Simulation summary

Task: estimate the DFT-HSE06 result for neutral antisite lanthanum on the aluminum sublattice (site 2 of 4) in Al8Cu4La in Immm (26-atom supercell, elemental reference states) (remark: doubtful: it includes the strain energy of another functional's geometry).
Answer: defect formation energy 2.28 eV

Task: estimate the N12 result for a neutral Al vacancy in Sr2RuAlO6 in Fm-3m (40-atom cell) (remark: not the ground state; doubtful: the moment doesn't fit the electron count, so bands are partly filled on this k-mesh).
Answer: computed energy of the lowest unoccupied state relative to the highest occupied state 0.000 eV

Q: What does DFT-HSE06 give for a lead atom occupying an aluminum lattice site (site 1 of 5) in Al5InAsSb5 in P3m1 (substituted fraction x = 1/20) (remark: doubtful)?
A: The net spin magnetization integrated over the cell is 0.000 μB and the highest spin magnetic moment among all atomic sites is 0.000 μB.

Task: estimate the DFT-PBEsol result for CsKZn2SbP in C2/m.
Answer: cell volume per atom 29.2 A^3/atom

Q: What does rev-vdW-DF2 give for CrSb3S8 in R-3m?
A: The cell volume per atom is 22.3 A^3/atom.

Task: estimate the DFT-r2SCAN result for In4Cu2Sr3 in C2/m.
Answer: shortest nearest-neighbor distance 2.742 Å

Q: What does PET-OMAD-S (machine-learned potential) give for AlSc2P3 in C222?
A: The ΔHf is -0.77 eV per atom.

Q: What does DFT-r2SCAN give for In2Pd2RuMg3Ge in Amm2?
A: The average distance from In to its 4 nearest neighbors is 2.765 Å.

Q: What does r2SCAN+rVV10 give for the RhFeSrAs2(100) surface in I-4m2 (4.0 Å slab)?
A: The net spin moment is 0.55 μB per atom.

Task: estimate the DFT-HSE06 result for Cs4HF2Br in Pmmm.
Answer: ΔHf -1.82 eV per atom

Q: What does HSE03 give for GaAg2BO4 in I-4?
A: The computed lowest direct band-gap energy E_dir is 2.208 eV.

Task: estimate the DFT-HSE06 result for Al2Ag3NiTi6 in I4mm (remark: doubtful: it includes the strain energy of another functional's geometry).
Answer: ΔH_mix relative to Ti3Ni2Al (P4/mmm) and Ti3Ag2Al (P4/mmm) 99.82 meV per atom